{"compound": "MgHf4Zn", "space_group": "P4/mmm, no. 123", "method": "r²SCAN", "per-atom electron population of the occupied Hf(5d) states": 3.2, "band center ε_5d − E_F of occupied Hf states [eV]": -1.79, "per-atom electron population of the occupied Zn(3d) states": 9.9, "band center ε_3d − E_F of occupied Zn states [eV]": -7.45}
{"compound": "Cu2Cd3Cl8", "space_group": "C2/m, no. 12", "method": "r²SCAN+rVV10", "electric field gradient V_zz at Cu [×10²¹ V/m²]": 9.40, "Cu quadrupolar asymmetry parameter η_Q": 0.01, "magnitude of the Cu quadrupole coupling constant [MHz]": 50.0, "highest pure quadrupole resonance frequency of copper [MHz]": 25.0}
{"compound": "MgRh2Te", "space_group": "P4/mmm", "method": "r²SCAN", "shortest Mg–Rh distance [angstrom]": 2.78, "shortest Rh–Te distance [angstrom]": 2.78}
{"compound": "Ir4Pt", "space_group": "I4/m", "method": "r²SCAN", "CIELAB lightness": 89, "CIELAB a*": 0.00, "b* value": 0.00, "CIE 1976 a,b chroma": 0.00}